MN15-L gives O substituting for F (site 1 of 2) in AgBF4 in Cmcm (1 in 24) a total spin magnetic moment of the cell of 1 Bohr magnetons and a maximum local spin moment of 0.358 Bohr magnetons. DFT-r2SCAN predicts that Pb incorporated on the Cr sublattice (Pb_{Cr}) in Ca2CrTaO6 in C2/m, No. 12 (1-in-4 replacement) (remark: not the ground state; doubtful: the moment doesn't fit the electron count, so bands are partly filled on this k-mesh) has a total spin magnetic moment of the cell of 9.111 Bohr magnetons and a maximum local spin moment of 2.540 Bohr magnetons. r2SCAN+rVV10 gives a neutral O vacancy (2-fold site) in K2BaMnV2O8 in P-3m1 (28-atom cell) a total spin magnetic moment of the cell of 10 Bohr magnetons and a maximum local spin moment of 4.282 Bohr magnetons. DFT-PBEsol gives W incorporated on the In sublattice (W_{In}) in chalcopyrite copper indium telluride (25% W-doped) (remark: doubtful: the moment doesn't fit the electron count, so bands are partly filled on this k-mesh) a total spin magnetic moment of the cell of 0.875 Bohr magnetons and a maximum local spin moment of 0.570 Bohr magnetons. HSE06+D3(BJ) gives N substituting for S (site 1 of 3) in VPt3S3Se5 in Cm (11.1% N) a total spin magnetic moment of the cell of 2.506 Bohr magnetons and a maximum local spin moment of 1.276 Bohr magnetons. DFT-PBEsol predicts that Sb incorporated on the Se sublattice (Sb_{Se}) (site 2 of 2) in Cu2Al2SSe3 in C2, No. 5 (1-in-18 replacement) has a total spin magnetic moment of the cell of 0.961 Bohr magnetons and a maximum local spin moment of 0.147 Bohr magnetons. r2SCAN+rVV10 predicts that Sn substituting for P (site 8 of 8) in MnP4 in Cc (1 in 32) has a total spin magnetic moment of the cell of 0.968 Bohr magnetons and a maximum local spin moment of 1.410 Bohr magnetons. BLYP predicts that Sb substituting for Se in HfSeH2 in R3m (1 in 16) (remark: doubtful) has a total spin magnetic moment of the cell of 0.248 Bohr magnetons and a maximum local spin moment of 0.043 Bohr magnetons. DFT-r2SCAN gives Ta incorporated on the Hf sublattice (Ta_{Hf}) in HfCoAl2 in P4/mmm, No. 123 (1-in-8 replacement) (remark: doubtful) a total spin magnetic moment of the cell of 6.114 Bohr magnetons. DFT-PBEsol gives Re substituting for As in Ag3AsS4 in Pmn21 (1 in 4) a total spin magnetic moment of the cell of 1.925 Bohr magnetons. DFT-r2SCAN gives In incorporated on the vanadium sublattice (In_{V}) in lutetium orthovanadate in C2/c, No. 15 (1-in-4 replacement) a total spin magnetic moment of the cell of 2 Bohr magnetons and a maximum local spin moment of 0.622 Bohr magnetons. DFT-r2SCAN predicts that a neutral O-site vacancy (V_{O}) (next to 1 Mn and 1 Ti) in Ba3Ti2MnO9 in P-3m1, No. 164 (30-atom host supercell) has a total spin magnetic moment of the cell of 8 Bohr magnetons and a maximum local spin moment of 3.321 Bohr magnetons. LAK predicts that a neutral Li-site vacancy (V_{Li}) (site 2 of 2) in lithium metatitanate in C2/c, No. 15 (36-atom host supercell) has a total spin magnetic moment of the cell of 0.926 Bohr magnetons and a maximum local spin moment of 0.077 Bohr magnetons. DD-r2SCANH gives a neutral B-site vacancy (V_{B}) (site 2 of 2) in Ga2BP3 in P3m1, No. 156 (48-atom host supercell) (remark: doubtful) a total spin magnetic moment of the cell of 1 Bohr magnetons. r2SCAN+rVV10 gives Al incorporated on the Ta sublattice (Al_{Ta}) in M-type yttrium tantalate (1-in-4 replacement) a total spin magnetic moment of the cell of 2 Bohr magnetons and a maximum local spin moment of 0.623 Bohr magnetons. DFT-r2SCAN predicts that a neutral Bi-site vacancy (V_{Bi}) in KBa2BiO in P4/mmm, No. 123 (40-atom host supercell) (remark: doubtful) has a total spin magnetic moment of the cell of 0.250 Bohr magnetons and a maximum local spin moment of 0.004 Bohr magnetons. DFT-PBEsol predicts that Ti substituting for Mg in chalcopyrite MgSiP2 in I-42d (1 in 8) has a total spin magnetic moment of the cell of 1.932 Bohr magnetons and a maximum local spin moment of 1.130 Bohr magnetons. DD-RSH-CAM gives In incorporated on the Mg sublattice (In_{Mg}) in MgPtO3 in R3c, No. 161 (1-in-8 replacement) (remark: doubtful) a total spin magnetic moment of the cell of 0.499 Bohr magnetons and a maximum local spin moment of 0.147 Bohr magnetons. SOGGA gives a neutral Y interstitial in Y8CGe3Te4 in R-3m (32-atom cell) (remark: doubtful: the moment doesn't fit the electron count, so bands are partly filled on this k-mesh) a total spin magnetic moment of the cell of 0.707 Bohr magnetons and a maximum local spin moment of 0.156 Bohr magnetons. TM predicts that a neutral Cl vacancy in MgAgCl3 in R-3 (40-atom cell) has a total spin magnetic moment of the cell of 1 Bohr magnetons and a maximum local spin moment of 0.180 Bohr magnetons. DFT-PBEsol gives Y incorporated on the Am sublattice (Y_{Am}) in a sheet of americium oxybromide (12.5% Y-doped) a total spin magnetic moment of the cell of 42 Bohr magnetons and a maximum local spin moment of 5.310 Bohr magnetons. DFT-PBEsol gives neutral interstitial Mg (Mg_{i}) in Na2MgZrSe4 in P2/m, No. 10 (32-atom host supercell) (remark: doubtful) a total spin magnetic moment of the cell of 0.495 Bohr magnetons and a maximum local spin moment of 0.100 Bohr magnetons. DFT-r2SCAN predicts that Cd incorporated on the Fe sublattice (Cd_{Fe}) in LiFeSn2O6 in C2/c, No. 15 (1-in-4 replacement) (remark: not the ground state) has a total spin magnetic moment of the cell of 14 Bohr magnetons and a maximum local spin moment of 3.946 Bohr magnetons. DFT-r2SCAN gives TiGa6AlAs8 in P1, No. 1 (intermediate pair configuration) a total spin magnetic moment of the cell of 2 Bohr magnetons and a maximum local spin moment of 0.859 Bohr magnetons. rVV10 gives Ag incorporated on the Mo sublattice (Ag_{Mo}) in molybdite (molybdenum trioxide) (12.5% Ag-doped) (remark: doubtful: the moment doesn't fit the electron count, so bands are partly filled on this k-mesh) a total spin magnetic moment of the cell of 1.923 Bohr magnetons and a maximum local spin moment of 0.874 Bohr magnetons. DFT-PBEsol predicts that Ru incorporated on the Cd sublattice (Ru_{Cd}) in ilmenite cadmium metastannate in R-3, No. 148 (1-in-8 replacement) (remark: doubtful: the moment doesn't fit the electron count, so bands are partly filled on this k-mesh) has a total spin magnetic moment of the cell of 0.517 Bohr magnetons and a maximum local spin moment of 0.439 Bohr magnetons. optB88-vdW gives Ge substituting for O (next to 2 V) in HfV2O7 in Pa-3 (1 in 28) a total spin magnetic moment of the cell of 2.001 Bohr magnetons. DFT (LDA) predicts that a neutral Cr-site vacancy (V_{Cr}) in chromium diarsenide in Pnn2, No. 34 (36-atom host supercell) (remark: doubtful: the moment doesn't fit the electron count, so bands are partly filled on this k-mesh) has a total spin magnetic moment of the cell of 2.643 Bohr magnetons and a maximum local spin moment of 2.762 Bohr magnetons. DFT-PBEsol predicts that a neutral Al-site vacancy (V_{Al}) (site 5 of 6) in GaAl3As4 in P3m1, No. 156 (64-atom host supercell) (remark: doubtful) has a total spin magnetic moment of the cell of 1.036 Bohr magnetons. DFT-PBEsol predicts that Fe incorporated on the Mo sublattice (Fe_{Mo}) in wolframite-type magnesium molybdate (1-in-4 replacement) has a total spin magnetic moment of the cell of 2 Bohr magnetons and a maximum local spin moment of 1.446 Bohr magnetons. DFT-r2SCAN predicts that a neutral P-site vacancy (V_{P}) (site 4 of 5) in InGaAl3P5 in Cm, No. 8 (30-atom host supercell) has a total spin magnetic moment of the cell of 1.001 Bohr magnetons and a maximum local spin moment of 0.100 Bohr magnetons. r2SCAN+D4 predicts that a neutral B vacancy in Ba2MgB2S6 in C2/m (33-atom cell) has a total spin magnetic moment of the cell of 1 Bohr magnetons and a maximum local spin moment of 0.209 Bohr magnetons.